| crystal | system | theory | remark | result |
|---|---|---|---|---|
| Hf0.5Zr0.5O2:Ce (Pca2₁, Ce on 12.5% of cation sites) | (001) film at -2% biaxial strain, one quasi-random Hf14Zr14Ce4O64 cell, lowest unconstrained path found for polarization reversal in 32 formula units | DFT-LDA | not checked against measurements | switching barrier 18.5 meV per formula unit |
| vacancy-compensated Sr-doped Pca2₁ Hf0.5Zr0.5O2, Sr on 6.25% of cation sites and vacancies on 3.12% of O sites | (111) film at +2% biaxial strain, one quasi-random Hf15Zr15Sr2O62 cell, lowest unconstrained path found for polarization reversal in 32 formula units | HSE06 on r²SCAN+rVV10 geometries | not checked against measurements | switching barrier 30.1 meV per formula unit |
| vacancy-compensated Y-doped Pca2₁ HfO2, Y on 6.25% of cation sites and vacancies on 1.56% of O sites | (001) film at -2% biaxial strain, one quasi-random Hf30Y2O63 cell, uniform polarization reversal with the polar and spacer layers swapping roles | HSE06 on r²SCAN+rVV10 geometries | not checked against measurements | switching barrier 62.9 meV per formula unit |
| Mg and Sn co-doped wurtzite AlN (8.33% and 8.33% of cation sites, respectively) | stress-free, one quasi-random Al40Mg4Sn4N48 cell, lowest unconstrained path found for polarization reversal in 48 formula units | r²SCAN+rVV10 | not checked against measurements | switching barrier 86.6 meV per formula unit |
| Ba,W-codoped polar orthorhombic ZrO2 (Pca2₁) with 6.25% Ba and 6.25% W on the cation sites | stress-free, one quasi-random Zr28Ba2W2O64 cell, uniform polarization reversal with oxygen crossing the cation planes, through Pbcm | GGA-PBEsol | not checked against measurements | switching barrier 103.9 meV per formula unit; energy of the reversed state relative to the start, with the dopants left in place -2.3 meV per formula unit; spontaneous polarization (half the charge switched along c) 75.1 μC/cm² |
| vacancy-compensated Be-doped Pca2₁ ZrO2, Be on 3.12% of cation sites and vacancies on 1.56% of O sites | (111) film at +2% biaxial strain, one quasi-random Zr31BeO63 cell, lowest unconstrained path found for polarization reversal in 32 formula units | GGA-PBEsol | not checked against measurements | switching barrier 13.3 meV per formula unit |
| HfO2:Ti (Pca2₁, Ti on 6.25% of cation sites) | (001) film at +1% biaxial strain, one quasi-random Hf30Ti2O64 cell, uniform polarization reversal with the polar and spacer layers swapping roles | r²SCAN | not checked against measurements | switching barrier 12.3 meV per formula unit; energy of the reversed state relative to the start, with the dopants left in place 0.0 meV per formula unit; spontaneous polarization (half the charge switched along c) 45.8 μC/cm² |
| polar orthorhombic (Pca21) Hf0.5Zr0.5O2 with Al on 3.12% of the cation sites and H on 1.56% of the anion sites | stress-free, one quasi-random Zr16Hf15AlO63H cell, uniform polarization reversal through the tetragonal structure | r²SCAN+rVV10 | not checked against measurements | switching barrier 52.6 meV per formula unit; energy of the reversed state relative to the start, with the dopants left in place 15.2 meV per formula unit; spontaneous polarization (half the charge switched along c) 51.7 μC/cm² |